At the LAK on r2SCAN geometries level, an In atom (neighbours O at 2.15, 2.21, 2.22 and 2.25 Å; H at 2.09 Å; nearest metal Zn at 2.97 Å; 1.85 Å from the defect) with the most spin in its sphere at an O vacancy holding one H (charge 0; as H on metal; the missing O was bonded to 1 In, 1 Ga and 1 Zn; nearest metals In at 1.9 Å, Zn at 2.0 Å, Ga at 2.3 Å, In at 2.8 Å and In at 3.5 Å) in InGaZnO₄ in the amorphous state (remark: a learned potential made the glass; it may ionize in a larger cell; this form is never the stable one in HSE06) shows a s-like net spin within the atom's PAW radius of 0.109 electrons, a p component of the local spin magnetization in the PAW sphere of 0.055 electrons and an on-site d spin population (PAW sphere) of 0.004 electrons.